With r2SCAN, with a core hole, we obtain for monoclinic AlO(OH)·H2O (P2_1) (element: O) a mean O 1s core-level binding energy from core-hole calculations of 530.01 eV and a maximum O 1s BE difference between sites of 2.00 eV.
With r2SCAN, with a core hole, we obtain for Sr10V6O25 (P-6) (element: O) a mean O 1s core-level binding energy from core-hole calculations of 529.30 eV and a maximum O 1s BE difference between sites of 3.19 eV.